DFT results

Compound, System, Functional, Remark, Result
non-polar orthorhombic (Pbcn) Hf0.5Zr0.5O2 with Ti on 6.25% of the cation sites, "clamped to the polar phase's (001) plane at -3% biaxial strain, in its own lowest orientation, one quasi-random Hf15Zr15Ti2O64 cell", r2SCAN+rVV10, -, effective coordination number of Ti 5.6; mean bond length of Ti 1.953 Å; effective coordination number of Hf 5.8; mean bond length of Hf 2.067 Å; effective coordination number of Zr 5.7; mean bond length of Zr 2.083 Å
anatase TiO2 with 2 Al for Ti and 1 O vacancy in 8 formula units, "lowest arrangement found, (001) film at -2% biaxial strain, space group P1", r2SCAN+rVV10, not checked against measurements; the anatase cell is partly reconstructed; functionals give different forms of the anatase cell, effective coordination number of Ti 5.6; largest displacement of Ti from its ideal site 0.64 Å; largest displacement of O from its ideal site 1.21 Å
perovskite-type SrTiO3, "(110) film at +1% biaxial strain, space group Cc", r2SCAN+rVV10, not checked against measurements; its symmetry isn't settled, effective coordination number of Ti 5.8; largest displacement of Ti from its ideal site 0.10 Å; largest displacement of O from its ideal site 0.12 Å